DFT results

| crystal | symmetry | functional | remark | enthalpy of mixing ΔH$_{mix}$ from the I4/mmm end members Sr$_{2}$CuO$_{2}$F$_{2}$ and Pb$_{2}$CuO$_{2}$F$_{2}$ [meV atom⁻¹] |
|---|---|---|---|---|
| orthorhombic SrPbCuO$_{2}$F$_{2}$ | Cmcm, orthorhombic | hybrid DFT (HSE06) | doubtful: it includes the strain energy of another functional's geometry | -7.177 |
| orthorhombic Sr$_{3}$PbCu$_{2}$O$_{4}$F$_{4}$ | Amm2, orthorhombic | hybrid DFT (HSE06) | doubtful: it includes the strain energy of another functional's geometry | -6.282 |